DFT results

compound; space group; theory; remark; energy of mixing from SiC and GeC in the F-43m structure [meV/atom]
SiGeC2; P-4m2, No. 115; PBE0; doubtful: it includes the strain energy of another functional's geometry; 8.850
SiGe3C4; P-43m, No. 215; PET-OMAD-S (machine-learned potential); -; 10.59